Calculated properties

Crystal & Space group & System & Theory & Result & measured \\
\hline
α-aluminum oxide & - & - & DFT (r2SCAN) & crystal density 3.99 g/cm³; energy relative to competing phases -313 meV/atom; cohesive energy per atom 6.45 eV/atom & density 4 g/cm³ (corundum, ruby), cohesive energy 6.38 eV per atom (rhombohedral, atomization enthalpy at 298 K, thermochemical cycle) \\
AuAl7F24 & I4/m & - & r²SCAN0 & crystal density 3.70 g/cm³; energy relative to competing phases 89 meV/atom & - \\
In4SbAsP2 & I-42m & - & r²SCAN+rVV10 & crystal density 5.28 g/cm³; energy relative to competing phases 30 meV/atom; cohesive energy per atom 3.23 eV/atom & - \\
HfTiO4 & P2/c & - & DFT (r2SCAN) & crystal density 7.67 g/cm³; energy relative to competing phases 17 meV/atom; cohesive energy per atom 7.28 eV/atom & HfTiO4 (Pbcn): density 7.21 g/cm³ \\
C2Zr3 & P-3m1, trigonal & spin-restricted & r²SCAN+rVV10 & crystal density 6.33 g/cm³; cohesive energy per atom 7.53 eV/atom; density of states at the Fermi energy 0.487 per eV per atom & - \\
Cd3ZnTe4 & P-43m & - & r²SCAN+rVV10 & crystal density 5.77 g/cm³; energy relative to competing phases 8 meV/atom; cohesive energy per atom 2.47 eV/atom & - \\
Cu3O12Ta2Ti2 & Pn-3, cubic & - & r²SCAN+U & crystal density 6.77 g/cm³; energy relative to competing phases 6 meV/atom & - \\
Cl24H88O40Sn3Xe & P-1, triclinic & - & r²SCAN+rVV10 & crystal density 1.97 g/cm³; energy relative to competing phases 24 meV/atom; cohesive energy per atom 3.35 eV/atom & - \\